DFT results

We ran r2SCAN on rhombohedral Y2La3 [R-3m, #166] and found that its heat of formation is 0.0 eV atom⁻¹. We ran r2SCAN on trigonal Zn2MgO3 [P-3m1, #164] and found that its heat of formation is -2.0 eV atom⁻¹. We ran r2SCAN+U+rVV10 on triclinic FeRb2Br4 [P-1, #2] and found that its heat of formation is -1.5 eV atom⁻¹. We ran r2SCAN on trigonal AlZn2Au7 [P3m1, #156] and found that its heat of formation is -0.1 eV atom⁻¹. We ran r2SCAN on monoclinic RhCa2F8 [C2/m, #12] and found that its heat of formation is -3.1 eV atom⁻¹. We ran r2SCAN on NiCu15 [P-6m2] and found that its heat of formation is 0.0 eV atom⁻¹. When monoclinic ReCa2LiN4 [P21/m, #11] is calculated with r2SCAN, the heat of formation is -1.0 eV atom⁻¹. When monoclinic HfCoF6 [C2/m, #12] is calculated with r2SCAN+U+rVV10, the heat of formation is -3.3 eV atom⁻¹. When monoclinic AgCu3 [C2/m, #12] is calculated with r2SCAN, the heat of formation is 0.1 eV atom⁻¹. We ran r2SCAN+rVV10 on trigonal Pd3As2S8 [P-3m1, #164] and found that its heat of formation is -0.2 eV atom⁻¹. When cubic PdNi4Nb [F-43m, #216] is calculated with r2SCAN, the heat of formation is -0.3 eV atom⁻¹. We ran r2SCAN on cubic ordered Ba0.5Ca0.5Pd2 [F-43m, #216] and found that its heat of formation is -0.6 eV atom⁻¹.